Computed values

iridium (space group Fm-3m, No. 225), cleavage fracture on a (111) plane decorated with Ag_Ir substitutional defects, Γ_Ag = 3.91 nm⁻² (1 per 4 primitive 2D cells), cell charge q = 0, cleavage between atomic planes spaced by 2.22 Å, pre-cleavage state with Ag in the host; r2SCAN meta-GGA; Bader charge of Ag: 0.24 e; shortest Ag-Ir distance: 2.718 Å; expansion normal to the sheet: 0.06 Å
In2O3 (Ia-3) with S on 1.04% of the O sites (4.8×10²⁰ cm⁻³), periodic array of neutral dopants, at the undoped r2SCAN lattice, no spin-orbit coupling; LAK on r2SCAN geometries (remark: the same calculation in HSE06 missed its lab check; other states lie between the host-like edges); calculated change in the band gap on doping (between the host-like band edges): 0.053 eV
zinc oxide, Mn-on-Zn substitution, +1 charge state with 4 unpaired e⁻; DFT (PBEsol) (remark: from a small supercell, whose images affect the defect strongly; sensitive to a small gap between the defect's levels); on-site force constant of Mn (softest direction): 8.9 eV/Å²; on-site force constant of Mn (intermediate direction): 13.9 eV/Å²; on-site force constant of Mn (stiffest direction): 17.3 eV/Å²
cleavage of the Si–O bond in Si(OSiH3)2(CH3)-OSiH3, a molecular model of low-k organosilicate glass, by aqueous H3PO4, extra explicit waters: 3, etchant: 1 M, mechanism: associative; LC-ωPBE-D3(BJ)/SMD//B3LYP-D4 (remark: this method missed its lab check; the change with temperature is unreliable); log10 of the Eyring rate per bond in s⁻¹ (80 °C, 1 mol/L of etchant): -1.3; log10 of the Eyring rate per bond in s⁻¹ (160 °C, 1 mol/L of etchant): -0.8
gas-phase formation of Ta(CH3)(OH)2Cl2 and CH4 from Ta(CH3)2(OH)Cl2 and H2O by protonolysis; PW6B95-D3(BJ)//ωB97X-D3(BJ) (remark: the same calculation in ωB97M-V missed its lab check on activation energies); activation enthalpy at 298 K (from separated reactants, singlet path): 32.6 kJ/mol
ruthenium (space group P63/mmc, No. 194), pair of substitutional copper (replacing ruthenium) and interstitial boron atoms, supercell, N_sites = 96; RPBE on rescaled r2SCAN geometries (remark: not checked against measurements); binding energy (of the most stable configuration found, positive if they attract): 0.177 eV
α-Al2O3 (space group R-3c), Ca on Al's site next to Zr on Al's site, charge +2, spin 1, about C1 symmetry, nucleus: O with 4 Al at 1.87 to 2.19 Å and 1 O at 2.14 Å, with the most spin, mean of 2 alike; HSE06 hybrid DFT; principal ¹⁷O hyperfine value (smallest in size): 11.7 MHz; principal ¹⁷O hyperfine value (middle in size): 11.8 MHz; principal ¹⁷O hyperfine value (largest in size): -110 MHz; core-polarization part of the isotropic ¹⁷O hyperfine coupling: 34.2 MHz
solid Cu3(C9H24N3Si2)2(hmds) (C9H24N3Si2 has SMILES CN(C)C(=N[Si](C)(C)C)[N-][Si](C)(C)C), molecular solid crystallizing in C2/c, primitive cell containing 2 formula units; rev-vdW-DF2 (remark: this method missed its lab check on differences between like compounds; this functional's sublimation energies depend on the pseudopotentials); static sublimation energy (no vibrations): 174.8 kJ/mol; sublimation enthalpy at 298 K: 172.8 kJ/mol; energy to separate the crystal into unrelaxed molecules: 182.4 kJ/mol; energy change of a free molecule on relaxing from its shape in the crystal: -7.6 kJ/mol
Ti5Si3 (space group P63/mcm), interstitial Br, under 1 bar each of HBr and H2, if no compound forms; r2SCAN+rVV10 on rescaled r2SCAN geometries (remark: not checked against measurements); log10 of the solubility in Br atoms per host atom (100 °C): -7.6; log10 of the solubility in Br atoms per host atom (400 °C): -7.1; log10 of the solubility in Br atoms per host atom (800 °C): -6.7
bare 4H-SiC(11-20), etch step CH2F2(g) → CH2 (on 1 Si) + 2 F (each on 1 Si) (CH2F2 breaking its C-F bond), 1.07 nm² supercell; transition-state theory on HSE06-D3(BJ)//r2SCAN+rVV10 (remark: not checked against measurements; a lower path may exist; a spin crossing wasn't calculated; its electronic state is in doubt); log10 of the rate of crossing the barrier in s⁻¹ (from the gas at 1 Torr, per free site, 25 °C): 0.9; log10 of the rate of crossing the barrier in s⁻¹ (from the gas at 1 Torr, per free site, 250 °C): 1.5; log10 of the rate of crossing the barrier in s⁻¹ (from the gas at 1 Torr, per free site, 600 °C): 2.1; log10 of the rate constant of crossing the barrier in s⁻¹ (from the adsorbed state, 25 °C): 3.0; log10 of the rate constant of crossing the barrier in s⁻¹ (from the adsorbed state, 250 °C): 7.4; log10 of the rate constant of crossing the barrier in s⁻¹ (from the adsorbed state, 600 °C): 9.8
(111) face of bare aluminum, ordered monolayer of the thiol C10H5F17S (R-SH → RS* + ½ H2, R = 1H,1H,2H,2H-perfluorodecyl), 3.63 molecules per square nanometre, with 1 in the computational cell; BEEF-vdW on rev-vdW-DF2 geometries (remark: not checked against measurements); work function of the uncoated surface: 4.28 eV
perovskite SrTiO3 with 1 Pb for Sr in 8 formula units, stress-free, space group R3; r2SCAN+rVV10 (remark: not checked against measurements); effective coordination number of Pb: 11.3; largest displacement of Pb from its ideal site: 0.15 Å; mean bond length of Ti: 1.947 Å; shortest bond of Ti: 1.897 Å; effective coordination number of Ti: 5.8; largest displacement of Ti from its ideal site: 0.10 Å